Computed values

At the r2SCAN level, the (101) face of SrAl4 (space group I4/mmm) (outermost layer a half layer of Sr, subsurface Al) shows an outward shift δz of outer Sr atoms with respect to mid-slab of -0.28 Å.

At the HSE06 level, the (01-1) face of C24H24Cl6Cu2N4O8 (space group P-1) (outermost layer Cl, subsurface HCl, Cl, a half layer of C2H2, CH2 and H, from the bulk band edges) shows an IP of 7.0 eV.

According to r2SCAN with HSE06 band edges, N on O's site in GeAt4O12 (space group P-1) (site 2i at 0.19 0.04 0.19) (remark: further charges may be stable) has an emission FWHM at 300 K for electron capture in charge state 0 of 0.64 eV.

At the r2SCAN with HSE06 band edges level, F vacancy in AlF3 (space group Cmcm) (site 8g at 0.22 0.73 0.25, in the growth that favours it most) shows an energy of defect formation with the Fermi level at the gap centre of 0.00 eV.

According to r2SCAN, the (20-1) face of Cu2UO2(PO4)2 (space group C2/m) (outermost layer O, subsurface P, 2 O and O) has an ESS − EV (filled surface states) of 1.24 eV and a direction-averaged surface stress (tensile positive) of 0.6 N/m.

According to r2SCAN, the (100) surface of Pb2UTeO8 (space group P21/c) (ending in half a plane of Pb over 2 O) has an outward shift δz of outer Pb atoms with respect to mid-slab of -0.38 Å.

According to r2SCAN, the (10-1) face of PdPtZn (space group Pm) (outermost layer Pd, subsurface Zn and Pt and, on the other side, outermost layer Zn, subsurface Pd) has a surface energy γ̄ (mean of top and bottom surfaces) of 1.64 J m-2 and a mean tensile surface stress τ (in-plane average) of 1.5 N/m.

According to r2SCAN+rVV10, electron self-trapping in ordered AgAlTe1.5Se0.5 (space group C2) (remark: no self-trapped carrier was found) has an EST of 0.00 eV.

According to r2SCAN, a fluorine-for-oxygen substitution next to a magnesium-for-scandium substitution in C-type scandium(III) oxide has a metastable charge-state transition level (0/−) referenced to the VBM of 4.71 eV.

At the r2SCAN level, the (201) face of Y3ZrN4 (space group Cmmm) (outermost layer Y3ZrN4, subsurface Y3ZrN4) shows a direction-averaged surface stress (tensile positive) of 2.5 N/m.

According to r2SCAN with HSE06 band edges, CaGa2As2 (space group P63/mmc) has a p-type pinning level above the valence band edge of -1.17 eV and an n-type doping limit below the CBM of 0.27 eV.

At the HSE06 level, a vacant aluminum site in θ-aluminium oxide (space group C2/m) (remark: v_Al(+2) can rearrange into a lower defect; the host may rearrange around v_Al(+2); shallow levels aren't counted) shows a most positive stable charge state of 2 e.